First-principles data

Crystal, Symmetry, Functional, Result
GeSc2S2Te2, Imm2, DFT-r2SCAN, crystallographic density D_x 4.539 g/cm^3; mean distance to the closest neighbouring atom 2.579 Å; lattice parameter a 5.491 Å; lattice parameter b 5.746 Å; lattice parameter c 11.17 Å; average nearest-neighbor distance at the 6-coordinate Sc site 2.783 Å
Ti4Pd3Au, Pm, DFT-r2SCAN, crystallographic density D_x 9.256 g/cm^3; mean distance to the closest neighbouring atom 2.698 Å; lattice parameter a 5.044 Å; lattice parameter b 4.536 Å; lattice parameter c 5.550 Å; conventional unit-cell parameter β 90.74 °
Mg2CdCu4O7, R3m, DFT-r2SCAN, crystallographic density D_x 5.211 g/cm^3; mean distance to the closest neighbouring atom 1.964 Å; lattice parameter a 3.230 Å; lattice parameter c 55.79 Å; average nearest-neighbor distance at the 4-coordinate Cu site 1.951 Å
FeCuSe3, R-3, DFT-PBEsol, crystallographic density D_x 6.917 g/cm^3; mean distance to the closest neighbouring atom 2.364 Å; lattice parameter a 6.242 Å; lattice parameter c 15.21 Å; average nearest-neighbor distance at the 4-coordinate Se site 2.436 Å